formula	space group	case	method	remark	theoretical E_g [eV]
HfZr2N	No. 71	(010) face, 8.8 Å film	HSE06	-	0.00
Ca2RuGa3	No. 194	(10-10) face, 4.7 Å film	PBEsol	-	0.00
Y2InSn2	No. 127	(100) face, 7.7 Å film	LDA	-	0.00
Rh3Ga	No. 221	(311) face, 11.4 Å film	BEEF-vdW	-	0.00
Na2InGaSe4	No. 82	-	HSEsol	-	2.49
Y3CoTe	No. 11	-	HSE03	-	0.00
Ta8Ni	I4/mmm	(110) surface, 13.5 Å film	HSE06	-	0.00
ZrTiPdIn	No. 99	(110) face, 8.5 Å film	HSEsol	-	0.00
Y3PdZn3Ge2	No. 189	(10-10) face, 17.8 Å film	HSE06	-	0.00
RbCaSb	-	(100) surface slab, about 11 Å thick, with Sr for the outermost Ca	HSE06	-	1.35
VRh	No. 65	-	HISS	-	0.00
BaMnAs2O8	No. 12	(100) face, 4.0 Å film	HISS	not the ground state	1.96
Ni6Ge2Si	No. 189	(10-10) face, 22.2 Å film	HSE12s	-	0.00
ScSe2	-	(001) surface slab, about 10 Å thick, with S for the outermost Se	HSEsol	-	1.87
MnNi4Ge	No. 12	(100) face, 3.7 Å film	PBEsol	-	0.00
Zr3Ir2RhGa3	No. 189	(10-10) face, 18.6 Å film	HISS	-	0.00
MgPdF4	-	(010) surface slab, about 13 Å thick ({110} on the underlying tetragonal axes), with Cl for the outermost F	HSE06	-	0.00
LaRh2P2	No. 139	(100) face, 4.1 Å film	HSE06	-	0.00
CaInF6	-	(001) surface slab, about 13 Å thick, with Cl for the outermost F	r2SCAN	-	0.00
Nb10MoW	No. 12	-	r2SCAN	-	0.00
Ta4Ga2N	No. 55	-	HSE06	-	0.00
Co2AgSn4	No. 166	(10-11) face, 3.6 Å film	HSE06	-	0.00
V3Mo2Rh	No. 123	-	HSE12	-	0.00
Ir2Al8Ge	No. 12	(010) face, 14.2 Å film	rev-vdW-DF2	-	0.00
InGa3PSb3	No. 1	(010) face, 4.3 Å film	HSE06	-	1.81
Ca4Zn4As3PH4	No. 8	-	PBEsol	-	0.77
Ir4Co3Ru2	Imm2	-	HSE06	-	0.00
IrBiSb	No. 14	-	sX-LDA	-	0.00
Nb3Mo3Si2	No. 155	-	LDA	-	0.00
PdAu4Ag3	-	(100) film, about 10 Å thick ({110} on the underlying tetragonal axes), with Cu for the outermost Ag	optPBE-vdW	-	0.00
Mo3SiGe5	No. 5	-	HSE06	-	0.37
HfGeO4	No. 141	-	HSE06	-	6.35